Task: estimate the r2SCAN result for an In atom (bonded to 5 O; 3.87 Å from the defect) at an O vacancy (charge 0; the missing O was bonded to 3 In; nearest metals In at 1.8 Å, In at 1.8 Å, In at 2.1 Å, Ga at 3.6 Å and Zn at 3.7 Å) in a-In–Ga–Zn–O with cation ratio In:Ga:Zn = 3:1:2 (remark: such values missed their lab check, which had only other elements; a learned potential made the glass).
Answer: QCC C_Q for In-115 242 MHz and electric field gradient asymmetry parameter 0.83